compound  symmetry  theory  bulk modulus K [GPa]
orthorhombic Ir₅RhAl₆  Cmmm  PBEsol  241